Simulation summary

We ran r2SCAN meta-GGA on TiW8Mn [R-3m] and found that its bulk elastic modulus is 262 GPa.
We ran r2SCAN meta-GGA on monoclinic In2NbRuSn3 [Cm, no. 8] and found that its formation energy is -0.10 eV per atom.
We ran r2SCAN meta-GGA on orthorhombic SiVY [Pnma, no. 62] and found that its density is 4.73 g/cm3, its ΔE vs. competing phases is 54 meV atom⁻¹ and its E_coh is 5.11 eV per atom.
When Sc4FePd3Sb4 [P-43m] is calculated with r²SCAN+rVV10, the formation energy is -0.97 eV per atom.
When orthorhombic Al2Hf3SiTa2 [Cmcm, no. 63] is calculated with r2SCAN meta-GGA, the formation energy is -0.54 eV per atom.
When monoclinic AlBHfO5 [C2/c, no. 15] is calculated with r2SCAN meta-GGA, the cell volume per atom is 8.9 Å^3/atom.
When monoclinic InTe3Y [Cm, no. 8] is calculated with r²SCAN+rVV10, the cell volume per atom is 35.3 Å^3/atom.
When a (10-13)-oriented surface of hexagonal Cd3CoCr8S16 [P6_3mc, no. 186] is calculated with r2SCAN meta-GGA (remark: may be polar), the surface energy σ is 0.83 J m-2.
When monoclinic Ag2O4RuZn [P2/m, no. 10] is calculated with r2SCAN meta-GGA, the density is 7.26 g/cm3, the ΔE vs. competing phases is 7 meV atom⁻¹ and the E_coh is 4.02 eV per atom.
We ran r2SCAN meta-GGA on orthorhombic FeMnRu2 [Ama2, no. 40] and found that its magnetization M is 0.04 μB per atom.
We ran r2SCAN meta-GGA on a (110)-oriented surface of orthorhombic AsSSc [Cmcm, no. 63] (remark: perhaps lowered by a distortion) and found that its surface energy σ is 0.57 J m-2.
When rhombohedral Cu6Mo [R-3, no. 148] is calculated with r2SCAN meta-GGA, the cell volume per atom is 12.2 Å^3/atom.
When the (130) surface of HgF2 [Cmce] is calculated with r2SCAN meta-GGA (remark: perhaps lowered by a distortion), the surface energy σ is 0.40 J m-2.
When h-boron nitride [P6_3/mmc, no. 194] is calculated with derived from diffusion Monte Carlo on cohesion (with LDA's fixed nodes) and from the RPA on formation and cohesion (on r²SCAN's orbitals), the RPA underestimation of the cohesive energy is 0.37 eV per atom.
When orthorhombic Be4N4Si [Pmm2, no. 25] is calculated with HSE06 hybrid DFT, the computed Eg (direct) is 4.40 eV.
We ran constrained RPA (on r²SCAN's bands without spin) on cubic AlO6RuSr2 [Fm-3m, no. 225] (bands: r2scan) and found that its Hubbard parameter U of the frontier d bands in the constrained random-phase approximation is 2.9 eV, its intra-atomic exchange parameter J_cRPA for the frontier d states is 0.23 eV, its correlation strength U/W of the frontier d bands from constrained RPA is 2.13 and its ion-to-ion electron-transfer cost over the orbitals' spread due to hopping is 2.67.
We ran PBEsol+DMFT at 1200 K with a fixed double counting, paramagnetic on orthorhombic Fe10Ge2Y [Immm, no. 71] (double counting: fixed, kelvin: 1200) and found that its energy gap from paramagnetic DMFT is 0.0 eV, its DMFT mass enhancement 1/Z is 2.60, its DMFT electronic specific heat coefficient per formula unit is 186.2 mJ/(mol K²), its maximum single-axis long-lived local moment of the paramagnetic phase from DMFT is 1.90 μ_B and its largest unscreened (instantaneous) local moment along one axis within DMFT is 2.37 μ_B.
When monoclinic Bi2TaTi [C2/m, no. 12] is calculated with r²SCAN+rVV10, the density is 11.94 g/cm3, the ΔE vs. competing phases is 119 meV atom⁻¹, the E_coh is 4.62 eV per atom and the density of states at the Fermi level is 0.49 per eV per atom.
We ran r2SCAN meta-GGA on rhombohedral La2Ni17 [R-3m, no. 166] and found that its modulus of rigidity is 76 GPa and its tensile modulus is 196 GPa.
We ran r2SCAN meta-GGA on MnCoGe [P63mc] and found that its stabilisation energy of spiral magnetic order with respect to the lowest-energy collinear order is 0.0 meV per magnetic atom, its turn angle per unit length of the magnetic spiral is 0 ° per nm and its departure from collinearity between the closest mutually rotated neighbouring moments in the spiral is 0.00 degrees.
We ran HSE06 hybrid DFT on tetragonal YMn2Cm2O4NCl2 [P-4m2, no. 115] and found that its mean altermagnetic spin-splitting energy calculated with the HSE06 hybrid functional is 0.070 eV.
We ran r2SCAN meta-GGA on monoclinic CuHf2Si3 [P2_1/m, no. 11] and found that its cell volume per atom is 15.1 Å^3/atom.
We ran r2SCAN meta-GGA on a (11-2)-oriented surface of monoclinic Cr2Ge2TiZr [P2_1/m, no. 11] and found that its surface energy σ is 1.78 J m-2.
We ran diffusion Monte Carlo on cohesion (with LDA's fixed nodes) on triclinic (ClO2F)2·HF [P1, no. 1] and found that its cohesive energy E_coh from diffusion quantum Monte Carlo is 2.24 eV per atom.